TiAl3-type Pd3In [I4/mmm], Sc substituting for Pd (site 2 of 2), 1 in 24; DFT-PBEsol; substitution energy -1.41 eV
Ag3SO4F [P-43m, no. 215], Na_{Ag} center, 1 in 12; DFT-r2SCAN; substitution energy -3.47 eV
strontium titanium fluoride SrTiF5 [C2/c, no. 15], Zr_{Ti} center, 1 in 4; SevenNet-l3i5 (machine-learned potential); substitution energy -0.22 eV
Pb5Sn2S5Se2 [Cm, no. 8], Bi_{Pb} center (site 1 of 5), 1 in 15; OFR2 (remark: doubtful: it includes the strain energy of another functional's geometry); substitution energy 1.08 eV
La4GeTe3 [Cmmm, no. 65], Al_{Ge} center, 1 in 4; rev-vdW-DF2; substitution energy 1.63 eV
Rb3MgH5 [I4/mcm], Zn substituting for Mg, 1 in 4; MACE-MPA-0 (machine-learned potential); substitution energy -0.14 eV
Sc6Ga2N [Fm-3m], Hg substituting for Ga, 1 in 8; OFR2 (remark: doubtful: it includes the strain energy of another functional's geometry); substitution energy 0.09 eV
MgIn2 intermetallic [I4/mmm, no. 139], Pb_{Mg} center, 1 in 9; DFT (LDA) (remark: doubtful: it includes the strain energy of another functional's geometry); substitution energy 0.35 eV